Computed values

With DFT (r2SCAN), we obtain for WTc₄Si₃ (211) [I4/mcm, #140] a work function of 4.66 eV.
With r²SCAN+U, we obtain for ErZr₃Ru₄ (211) [Im3̄m, #229] a work function of 3.65 eV.